InGaSe2 (space group R3m), Co substituting for Ga, 1 in 7 by PBE+D3(BJ) => total magnetic moment per cell 2 μ_B, largest local magnetic moment (spin contribution) 1.736 μ_B
monoclinic ZrO2 (space group P21/c), neutral Zr vacancy, 24-atom cell by PBEsol => total magnetic moment per cell 4 μ_B, largest local magnetic moment (spin contribution) 0.834 μ_B